Simulation summary

formula	space group	system	method	result
AgBaSb	P6₃/mmc, no. 194	(101̄2) slab, AgSb termination above 2 Ba, from the bulk band edges	r2SCAN+rVV10	VBM depth below vacuum 3.19 eV
Au₂Ba₃In₄	C2/m, no. 12	(0 0 1) slab, Au termination above In	r2SCAN	work function φ 3.31 eV